Nb<sub>2</sub>MoRu<sub>9</sub> (P-3m1) was studied in mBEEF, where its density of states within about 0.4 eV of the Fermi level equals 0.993 states/eV per atom.
Nb4Rh4BiSb3 (P-43m) was studied in DFT-HSE06, where its magnetic moment equals 0.3 μB per atom.
Within DFT-r2SCAN, CsCoS<sub>2</sub> (Immm) is found to have a density of states within about 0.4 eV of the Fermi level of 0.387 states/eV per atom, a spin polarisation near the Fermi level of 46.46 % and a largest spin moment on one atom of 2.521 μB.
Within AFQMC, cubic zinc sulphide is found to have a cohesive energy of 3.209 eV/atom. In the lab, it shows a cohesive energy of 609 kJ/mol (zinc blende).